Simulation summary

H at an O vacancy site in amorphous In Sc oxide with In and Sc in the atomic ratio 5:1, q = 0, H–In = 1.84 and 2.02 Å, nearest O at 2.62 Å from H by r²SCAN (remark: a learned potential made the glass) → q_Bader(H) -0.40 e
amorphous In-Ga oxide (In:Ga = 1:5), Ga atom (bonded to 4 O; 3.39 Å from the defect) at an O vacancy holding one H (charge +1; as H on metal; the missing O was bonded to 1 In and 2 Ga; nearest metals Ga at 2.0 Å, In at 2.1 Å, Ga at 3.0 Å, Ga at 3.1 Å and Ga at 3.6 Å) by r²SCAN (remark: such values missed their lab check; a learned potential made the glass) → ⁷¹Ga NMR quadrupolar coupling parameter C_Q 22.3 MHz, EFG asymmetry parameter η 0.79
hexagonal AuSn [P63/mmc], NiAs-type, uniaxial tension along [0001], other stress components relaxed by r²SCAN → min. phonon freq. (6.2% tensile strain, small-supercell q-points, excl. Γ acoustic modes, imaginary if < 0) 0.94 THz
gaseous GaF(OH)2, name: fluorodihydroxogallium by G0W0@ωB97X-D3(BJ)//ωB97X-D3(BJ) → ionization energy of occupied level 1, counted from the highest, degenerate levels grouped 12.3 eV
baddeleyite (zirconia), missing O atom complexed with a substitutional Ca impurity at the Zr site (VO–CaZr), ground-state structure at each charge state q by r²SCAN (remark: the supercell may bias an open shell's anisotropy; not checked against measurements) → biaxial strain coefficient of the formation energy ((001) plane, tensile strain positive) in charge state -1, Fermi energy at the valence-band maximum -84 meV/%, formation energy change per unit tensile strain under [100] uniaxial stress, q = -1, EF at the valence band maximum -79 meV/%
a 6-atom Mn cluster on monolayer MoS2, lowest form found, unreacted with the surface by PBEsol (remark: the same calculation in r2SCAN+rVV10 missed its lab check) → energy gain per atom on clustering of isolated adatoms (positive if clustering is favourable) 0.98 eV, single-atom removal energy, referenced to an isolated adatom on the surface 1.23 eV
HfO2 (polar orthorhombic Pca2₁) doped with Ca on 6.25% of the cation sublattice and charge-balanced by vacancies on 3.12% of O sites, (111) epitaxial film, biaxial strain of 0%, alloy modelled by one Hf30Ca2O62 SQS, spatially uniform switching by oxygen transit through the metal planes, via Pbcm by HSE06 on r2SCAN+rVV10 geometries (remark: not checked against measurements) → barrier height for polarization switching 178.0 meV per formula unit
clean Rh(111) single-crystal surface, ordered monolayer of the alcohol C4H10O (R-OH → RO* + ½ H2, R = butyl), coverage 4.6 molecules nm⁻², 2 per surface cell by r2SCAN+rVV10 on rev-vdW-DF2 geometries (remark: not checked against measurements) → reaction energy per molecule relative to the uncoated surface and gas-phase molecules (negative = favorable) -0.67 eV, substrate work function before coating 5.25 eV
bare Mo(110), C atom (bonded to 3 H and C) of intact adsorbed BuPO3H2, coverage 0.65 per nm² by RPBE ΔSCF on r2SCAN+rVV10 geometries (remark: its lab check passed, but had no case like this) → EB(C 1s) (EF = 0, calibrated to one experimental line) 284.77 eV
amorphous indium-gallium oxide (1:2 In:Ga), O atom (bonded to 2 In and 1 Ga; 2.47 Å from the defect) at an O vacancy (charge +2; the missing O was bonded to 2 In and 1 Ga; nearest metals Ga at 2.2 Å, In at 2.5 Å, Ga at 2.5 Å, In at 2.9 Å and In at 3.5 Å) by r²SCAN (remark: such values missed their lab check; a learned potential made the glass) → C_Q(¹⁷O) 5.68 MHz, EFG asymmetry parameter η 0.27
substitutional silicon defect (Si_C) near the SiO2-on-SiC interface (4H polytype, (1-100) plane), distance to interface 1: 1.9 Å, within 4H-SiC, site coordination: 4 Si by TASK (remark: one site in one model; shallow levels aren't counted) → favored charge state with the Fermi energy at the 4H-SiC VBM 1 e, thermodynamically stable charge state with the Fermi level at the 4H-SiC CBM 0.00 e
uncovered (110) face of tungsten, C atom (in C6H14N; bonded to 3 H and C; one of 4 alike) of the adsorbed product of the step SiH3(NiPr2) → SiH3* + NiPr2*, coverage 0.88 × 10¹⁴ cm⁻² by PBEsol ΔSCF on r2SCAN+rVV10 geometries (remark: its lab check passed, but had no case like this; the product may have lower forms) → EB(C 1s) (EF = 0, calibrated to one experimental line) 284.50 eV
α-cristobalite SiO2(101) bearing 4.9 F per nm², subsequently dosed with 1.2 HF per nm², recoil ejection of H2O from the surface, centre-of-mass kick of H2O away from the surface along its normal, not covalently bonded, O lying 0.46 Å below the highest atom, 1.63 nm² cell, 0 K by r2SCAN molecular dynamics (remark: not checked against measurements; may be off, as the trajectory didn't conserve energy well) → estimated outward kinetic energy of the ejected H2O after a recoil of 0.2623 eV 0.00 eV
hydrogen-passivated Si(100)-2×1 surface with a single H on every dimer atom, N atom (in C8H18N2Ni; bonded to 2 C and Ni; one of 2 alike) of the adsorbed product of the step Si-H* + Ni(iPr-amd)2 → Si-Ni(iPr-amd)* + HiPr-amd (iPr-amd = N,N'-diisopropylacetamidinato), coverage 0.85 × 10¹⁴ cm⁻² by r2SCAN ΔSCF on r2SCAN+rVV10 geometries (remark: its lab check passed, but had no case like this; the product may have lower forms) → binding energy Eb of the nitrogen 1s level with respect to the vacuum level of the surface without adsorbates (calibrated to one measured line) 402.44 eV
amorphous indium-gallium oxide (2:1 In:Ga), In atom (bonded to 5 O and 1 H; to 6 O without the defect; 2.00 Å from the defect) at interstitial H (charge -1; as H on metal; nearest metals In at 2.0 Å, In at 2.0 Å, Ga at 3.0 Å, Ga at 3.2 Å and In at 3.5 Å) by HSE06 on r2SCAN geometries (remark: such values missed their lab check, which had only other elements; a learned potential made the glass; usually not the lowest form at this charge; includes a lasting rearrangement of the glass) → indium-115 quadrupolar coupling C_Q 215 MHz
a-In–Ga–Zn–O with cation ratio In:Ga:Zn = 1:4:1, O atom (bonded to 1 In, 2 Ga and 1 Zn; 3.06 Å from the defect) at interstitial H (charge +1; as a hydroxyl; nearest metals Ga at 2.4 Å, Ga at 2.4 Å, Zn at 2.4 Å, Ga at 2.8 Å and Zn at 3.1 Å) by r²SCAN (remark: such values missed their lab check; a learned potential made the glass) → C_Q(¹⁷O) 2.54 MHz, EFG asymmetry parameter η 0.78
reaction Ti(N(CH3)2)3(Cp)* → Ti(N(CH3)2)2(Cp)* + N(CH3)2* on Si-terminated C54-TiSi2(111) precovered with 4.4 I per nm², 1.82 nm² of surface per periodic cell by RPBE//rev-vdW-DF2 (remark: the layer rearranges into a higher form than its reference, and a lower one may exist; it binds differently on the clean surface) → coverage-induced shift of the transition-state energy from its clean-surface value, both relative to the gas phase 1.52 eV
a-Si:H supercell of composition H12Si108 (hydrogen atomic fraction 10%), reaction Si-Si + H2S → Si-SH + H-Si of one molecule with one Si-Si bond, at one 2.35 Å bond selected for its low-energy transition state, attacked Si coordinated to 4 Si, leaving Si to 4 Si at 99°, 104° and 119° to that bond by r2SCAN on r2SCAN+rVV10 geometries (remark: barely checked against measurements; a learned potential made the glass; probably about 0.2 eV too low, to judge by coupled cluster on molecules; the highest of 2 saddles) → ETS − E(lowest state of the molecule beside the bond) 0.77 eV
Ga3≡N• dangling bond near the Al2SiO5/GaN(0001) interface, 1.1 Å into the GaN from interface 2, the N face, (000-1), of GaN against Al2SiO5, total charge +1, reaction: among the atoms of N-H + H on an anion, a step that breaks N-H and O-H and forms N-H and O-H by HISS + transition-state theory with a kT/h prefactor (remark: one path at one site in one model; a more direct path may be much lower; more than one step, with one saddle converged; the reactants have a lower arrangement; not checked against measurements) → log10(kf/s⁻¹) with zero-point energy correction at 125 °C -9.9, log10(kf/s⁻¹) with zero-point energy correction at 400 °C -0.3
cubic Al4Sb3As [P-43m], substitutional Li impurity at the Al site (LiAl), alloy with ordered site occupancies by r2SCAN+rVV10 with HSE06 band edges (remark: a further charge may be stable) → highest thermodynamically stable charge state 0.00 e, lowest stable net charge -2 e
a shorted capacitor of tetragonal (P4mm) PbZr0.5Ti0.5O3 (001) between Pd(001) electrodes, 16 cation planes thick, ending in (Zr,Ti)O2 below and PbO above, ordered alloy, fcc Pd strained to fit the film, single domain by r2SCAN+rVV10 (remark: not checked against measurements) → min. principal electrode strain for lattice matching to the film (tensile > 0) 2.3 %, highest eigenvalue of the in-plane strain tensor of the electrode matched to the film (tension positive) 2.3 %
zinc-blende GaP [F-43m], N on P's site next to O on P's site, charge 0, spin 1/2, about Cs symmetry, nucleus: N with 4 Ga at 2.02 to 2.05 Å, part of the defect, 2.05 Å from the atom with the most spin by HSE06 → ¹⁴N isotropic hyperfine coupling constant 37.6 MHz, ¹⁴N anisotropic hyperfine constant b (A∥ = a + 2b) 3.22 MHz, ¹⁴N quadrupole coupling constant e²qQ/h -0.37 MHz, EFG asymmetry parameter η 0.06, Voronoi spin population of the atom 0.080 electrons, atomic s spin population ρs (PAW sphere) 0.012 electrons
HZO [Pc], O self-interstitial complexed with a substitutional W impurity at the Hf site (O_i–W_Hf), polar orthorhombic phase, Hf and Zr in alternate (001) planes, charge -1, spin 1/2, about C1 symmetry, nucleus: O with 1 W at 2.10 Å, 2 Zr at 2.22 to 2.38 Å and 1 Hf at 2.31 Å, 2.1 Å from the atom with the most spin by DD-PBE0 on HSE06 geometries → ¹⁷O hyperfine coupling (Axx + Ayy + Azz)/3 0.53 MHz, anisotropic part b of the ¹⁷O hyperfine interaction (A∥ = a_iso + 2b) -5.24 MHz, Voronoi spin population of the atom 0.045 electrons
an O vacancy near the interface of orthorhombic Hf0.5Zr0.5O2(100) on amorphous Al2O3, 3.9 Å into the amorphous Al2O3 from interface 2, at a site bonded to 3 Al by HSE06 (remark: one site in one model; a metastable level; a nearby site is lower; a lower state of another sort isn't counted; includes a wider rearrangement of the stack; not converged with the cell's size; a lower structure may be missing; this method missed its lab check) → Et − EV (+2/+1, o-Hf0.5Zr0.5O2) 5.11 eV, ε(+2/+1) below the CBM of orthorhombic Hf0.5Zr0.5O2 0.45 eV, (+2/+1) charge transition level above the a-Al2O3 VBM 4.78 eV, EC − Et (+2/+1, a-Al2O3) 0.66 eV